DFT results

CaLaCoNbO6 (Pc) (at 300 K) was studied in r²SCAN+U, where its 50% thermal conductivity accumulation frequency equals 53 cm-1 and its 90% thermal conductivity accumulation frequency equals 192 cm-1.
Within DFT (r2SCAN), Ba4AgSb3O12 (Im-3m) is found to have an rms vibrational amplitude of silver along a single axis at T = 0 K of 0.036 Å, an rms vibrational amplitude of barium along a single axis at T = 0 K of 0.037 Å, an rms vibrational amplitude of antimony along a single axis at T = 0 K of 0.029 Å and an rms vibrational amplitude of oxygen along a single axis at T = 0 K of 0.066 Å.
Within r²SCAN + spin-orbit coupling, electrons as charge carriers in CaRh<sub>2</sub>Si<sub>2</sub> (I4/mmm) (remark: The undoped crystal's own electrons and holes change the coefficient by 10 μV/K or more up to 10²¹ per cm³ at 300 K, up to 10²¹ at 600 K and up to 10²¹ at 900 K, and the second set's often at heavier doping and lower temperature too. Those values, of which some even have their sign reversed, hang on the overlap, and on giving electrons and holes the same relaxation time. HSE06 gives these bands no gap) is found to have a thermoelectric power (TEP) at 900 K with doping of 1e+18 per cubic centimetre of 0 uV/K, a thermoelectric power (TEP) at 900 K with doping of 1e+19 per cubic centimetre of 0 uV/K, a thermoelectric power (TEP) at 900 K with doping of 1e+20 per cubic centimetre of 0 uV/K and a thermoelectric power (TEP) at 900 K with doping of 1e+21 per cubic centimetre of 1 uV/K.
Within r²SCAN+U, erbium cobaltate perovskite is found to have an rms vibrational amplitude of Er in the a direction at 298 K of 0.056 Å, an rms displacement of Er along the b axis at 298 K of 0.059 Å, an rms displacement of Er along c at 298 K of 0.061 Å, an rms vibrational amplitude of Co in the a direction at 298 K of 0.049 Å, an rms displacement of Co along the b axis at 298 K of 0.048 Å and an rms displacement of Co along c at 298 K of 0.050 Å.